reaction Ru(PhEt)(chd)* + O* → Ru(PhEt)* + cyclo[CH(O)CH2CH2CHCHCH]* on Ru(10-15), PhEt: ethylbenzene, chd: 1,3-cyclohexadiene by harmonic transition-state theory on r2SCAN+rVV10//rev-vdW-DF2 (remark: the same calculation in rev-vdW-DF2 missed its lab check on barriers; an adsorbate's ring lies on the surface, and has nearly left its metal; the saddle is only one stage's, and another may be higher; the barrier may be too low, as DFT didn't follow the whole path; the barrier may be far too high, as the path may not begin at the reactant's lowest pose; the path may not begin at the reactant's pose; DFT didn't follow the whole path; the saddle is mainly another motion than the bond's breaking) → log10 k_b (s⁻¹ per site, unit coverages) at 300 °C -8.3
reaction IrCp(CO)* → Ir(CO)* + (Cp)* on Ir(100) by harmonic transition-state theory on RPBE//rev-vdW-DF2 → log10 k_b (s⁻¹ per site, unit coverages) at 300 °C 0.4